crystal  case  method  remark  result
neutral Li atom interacting with a neutral Lu atom in vacuum  lowest electronic state found, spin-unrestricted  scalar-relativistic ωB97M-V  unlike r2SCAN's  net number of unpaired spins (0.125 Å apart) 4; net number of unpaired spins (0.35 Å apart) 2
isolated system of two neutral barium atoms  lowest electronic state found, spin-unrestricted  scalar-relativistic CCSD(T)  unlike r2SCAN's  net number of unpaired spins (0.9 Å apart) 0.00; net number of unpaired spins (1 Å apart) 0.00; net number of unpaired spins (1.3 Å apart) 2; net number of unpaired spins (1.5 Å apart) 2; net number of unpaired spins (1.6 Å apart) 2